Simulation summary

Gd5In3O (space group I4/mcm) by r2SCAN => modulus of rigidity 32.8 GPa, E 83.0 GPa, Poisson's ratio 0.27, density 7.85 g/cm³, hydrostatic bulk modulus 58.8 GPa, universal anisotropy index A^U 0.64